Simulation summary

rhombohedral K₂Si₂S₅ [R3] was studied in r²SCAN+rVV10, where its density equals 1.93 g cm⁻³ and its energy of cohesion equals 4.10 eV atom⁻¹.

Within r²SCAN, orthorhombic YRhB₄ [Pbam] is found to have a density of 6.38 g cm⁻³, a ΔE vs. competing phases of 7 meV atom⁻¹, an energy of cohesion of 6.39 eV atom⁻¹ and a density of states at the Fermi energy of 0.22 per eV per atom.

Co2Rh4GaGe [R-3m] was studied in r²SCAN, where its density equals 10.62 g cm⁻³, its ΔE vs. competing phases equals 9 meV atom⁻¹, its energy of cohesion equals 5.11 eV atom⁻¹ and its density of states at the Fermi energy equals 0.25 per eV per atom.

Within r²SCAN, tetragonal NaAg₂F₄ [I4/mmm] is found to have a density of 5.25 g cm⁻³, a ΔE vs. competing phases of 46 meV atom⁻¹, an energy of cohesion of 3.19 eV atom⁻¹ and a density of states at the Fermi energy of 0.34 per eV per atom.

Within r²SCAN, orthorhombic CoO(OH) (cobalt(III) oxide hydroxide) [Pmn2₁] is found to have a density of 5.60 g cm⁻³, a ΔE vs. competing phases of 14 meV atom⁻¹ and an energy of cohesion of 4.42 eV atom⁻¹. As measured, CoO(OH) (R-3m) has a density of 4.72 g/cm³.

Within GGA-PBE, tetragonal ScFe₂Rh₅ [P4/mmm] is found to have a density of 9.85 g cm⁻³, a ΔE vs. competing phases of 10 meV atom⁻¹, an energy of cohesion of 5.65 eV atom⁻¹ and a density of states at the Fermi energy of 1.03 per eV per atom.

Ni3Fe3O8 [Imm2] was studied in r²SCAN+U, where its density equals 5.43 g cm⁻³ and its ΔE vs. competing phases equals 40 meV atom⁻¹.

orthorhombic CrSnF₈ [Cmmm] was studied in r²SCAN+rVV10, where its density equals 4.49 g cm⁻³, its ΔE vs. competing phases equals 35 meV atom⁻¹ and its energy of cohesion equals 4.10 eV atom⁻¹.

orthorhombic ZrReP [Pnma] was studied in GGA-PBE, where its density equals 10.78 g cm⁻³, its ΔE vs. competing phases equals 117 meV atom⁻¹, its energy of cohesion equals 6.67 eV atom⁻¹ and its density of states at the Fermi energy equals 0.54 per eV per atom.

orthorhombic Ba₂CuReO₆ [Imm2] was studied in r²SCAN, where its density equals 7.49 g cm⁻³, its ΔE vs. competing phases equals 26 meV atom⁻¹ and its energy of cohesion equals 5.51 eV atom⁻¹.

Within r²SCAN, triclinic Tl₃MnFeTe₄ [P1] is found to have a density of 6.52 g cm⁻³ and an energy of cohesion of 2.91 eV atom⁻¹.

Within GGA-PBE, ScFe2Si2 [Pbcm] is found to have a density of 5.37 g cm⁻³, a ΔE vs. competing phases of -69 meV atom⁻¹ and an energy of cohesion of 5.31 eV atom⁻¹.

Within GGA-PBE, AcRh2Zn2 [I4/mmm] is found to have a density of 9.49 g cm⁻³, a ΔE vs. competing phases of -19 meV atom⁻¹, an energy of cohesion of 3.99 eV atom⁻¹ and a density of states at the Fermi energy of 0.38 per eV per atom.

hexagonal Gd2O3 [P-3m1] was studied in r²SCAN, where its density equals 8.48 g cm⁻³, its ΔE vs. competing phases equals 30 meV atom⁻¹ and its energy of cohesion equals 7.00 eV atom⁻¹. In the lab, Gd2O3 (body-centred cubic, Ia-3) shows a density of 7.407 g/cm³ (288 K).

(H3O)4K3Li(SO4)4 [P1] was studied in r²SCAN+rVV10, where its density equals 2.15 g cm⁻³, its ΔE vs. competing phases equals 36 meV atom⁻¹ and its energy of cohesion equals 4.02 eV atom⁻¹.

orthorhombic GdUPt₂ [Amm2] was studied in r²SCAN, where its density equals 14.37 g cm⁻³, its ΔE vs. competing phases equals -4 meV atom⁻¹, its energy of cohesion equals 6.28 eV atom⁻¹ and its density of states at the Fermi energy equals 0.86 per eV per atom.